1. SiC in P6₃mc, Si vacancy at the C core of the Frank partial of vacancy type, 4H polytype, Burgers vector 1/4[0001], line along ⟨11-20⟩, fault plane (0001), lowest core structure found, one defect per 12.3 Å of line: HSE06 on r2SCAN geometries (remark: not checked against measurements; a neighbour fills the vacancy at the core or in the bulk) charge transition level ε(+1/-1) in the bulk, relative to the VBM 2.05 eV, charge transition level ε(-1/-2) in the bulk, relative to the VBM 2.41 eV, charge transition level ε(-2/-3) in the bulk, relative to the VBM 2.68 eV
2. gaseous IrMe3, name: trimethyliridium: ωB97M-V//ωB97X-D3(BJ) ground state multiplicity M 1